[rVV10] PdPtGe (space group I-4m2), (100) surface, 6.0 Å film (remark: doubtful: the k-mesh, or the interpolation on it, may be too coarse): work function Φ = 4.9 eV
[HSEsol] NiWP2 (space group P63/mmc), (10-10) surface, 11.5 Å film: work function Φ = 5.1 eV
[r²SCAN] Pd₅Te₂ (space group No. 12), (001) surface, 11.8 Å slab (remark: doubtful: a label or description may not fit the structure that was computed): work function Φ = 4.6 eV
[r²SCAN] La3RuIn (space group P63/mmc), (10-10) surface, 13.0 Å film: work function Φ = 2.9 eV
[v2-sregTM] Ti₄SnBiN₂ (space group No. 187), (11-20) surface, 8.0 Å slab: work function Φ = 3.8 eV
[OFR2] MgIr4 (space group I4/m), (110) surface, 17.2 Å film: work function Φ = 5.1 eV
[HSE] SrMg₅In₆ (space group No. 65), (010) surface, 14.2 Å slab: work function Φ = 3.8 eV
[GGA-PBEsol] MnFe₂CoNi₂ (space group No. 99), (110) surface, 5.2 Å slab: work function Φ = 4.8 eV
[HSE] TaNbVW, (110) film, about 11 Å thick, with Ti for the outermost Nb: work function Φ = 4.8 eV
[r²SCAN+D3(BJ)] Cs2PdAuO4 (space group Amm2), (010) surface, 13.0 Å film: work function Φ = 3.7 eV
[LDA] SrPdCuGe₂ (space group No. 119), (100) surface, 4.3 Å slab: work function Φ = 3.8 eV
[r²SCAN] ordered Ga₀.₅Al₀.₅Se, Se-site Bi (next to 3 Ga) in a sheet, 5.56% Bi substitution (remark: doubtful): work function Φ = 5.2 eV